{"formula": "La2 Sb1 Sn1 Y1", "sg": "Pmc2₁", "xc": "PET-MAD-S 1.6 (machine-learned potential)", "shear modulus (Hill average) [GPa]": 27.08, "Young's modulus (Hill average) [GPa]": 69.05, "Poisson's ratio (Hill average)": 0.275, "longitudinal speed of sound in a polycrystal [km/s]": 3.733, "transverse speed of sound in a polycrystal [km/s]": 2.080, "elastic Debye temperature [K]": 216.7}
{"formula": "wolframite-type FeVO₄", "sg": "P2/c", "xc": "BLYP", "net magnetic moment [μB/atom]": 0.83}
{"formula": "SrAg6Si2", "sg": "P4/mmm", "case": "on the lattice of CaAg6Si2", "xc": "HSE06", "bulk modulus [GPa]": 92}
{"formula": "Ge7 S2 Se1 Te4", "sg": "R3m", "xc": "N12", "computed band gap [eV]": 0.28}
{"formula": "Cu1 K1 Mg1 Te2", "sg": "P2/c", "xc": "r²SCAN", "mean electron effective mass [m_e]": 0.49}
{"formula": "Ag4 In1 Sc5", "sg": "P4/mmm", "case": "(001) plane strained biaxially by +0.75%", "xc": "r²SCAN", "lattice constant a [Å]": 3.459, "lattice constant c [Å]": 17.23, "density [g/cm³]": 6.211, "mean distance to the nearest neighbour [Å]": 2.974, "shortest distance from In to its first shell of neighbours [Å]": 3.096, "longest distance from In to its first shell of neighbours [Å]": 3.552}
{"formula": "β-PbO", "case": "at a pressure of 4 GPa", "xc": "r2SCAN+rVV10", "mean electron effective mass [m_e]": 0.27}
{"formula": "Al8 Ni3 Rh3 Ru2", "sg": "P4/mmm", "case": "ordered, space group P4/mmm, 67% unlike pairs", "xc": "HSE03+SOC", "density of states within about 0.4 eV of the Fermi level [states/eV per atom]": 0.294}